{"compound": "ordered Hf0.5Zr0.5O2", "space_group": "Cmmm", "method": "revTPSS", "remark": "doubtful: it includes the strain energy of another functional's geometry", "energy relative to the R-3m structure [meV/atom]": 12.14}